Computed values

We ran HSE06 on r²SCAN+rVV10 geometries on polar α-In<sub>2</sub>Se<sub>3</sub>-type monolayer Ga<sub>2</sub>S<sub>3</sub> covered with a monolayer of GaS (1×1 on 1×1 cells, the polar layer strained to fit, as the polar layer's dipole switches from away from GaS to toward it) (remark: not checked against measurements) and found that its change in the mean electrostatic potential at GaS's atoms relative to the polar layer's is 1.659 V.